Crystal, Space group, System, Functional, Remark, Formation energy from the elements [eV/atom]
InGa3Al2Sb6, Cm, -, DFT-PBE, doubtful: it includes the strain energy of another functional's geometry, -0.1
FeGaO2Cl2, -, sheet, rSCAN, doubtful: it includes the strain energy of another functional's geometry, -1.6